{"compound": "Ti₇Co₆", "space_group": "R3̄m, #166", "method": "HSE06", "remark": "doubtful: it includes the strain energy of another functional's geometry", "formation enthalpy [eV/atom]": 0.00}
{"compound": "SrMgAgAl₂", "space_group": "Imm2, #44", "method": "AM05", "density of states within about 0.2 eV of the Fermi energy [states/eV per atom]": 0.511}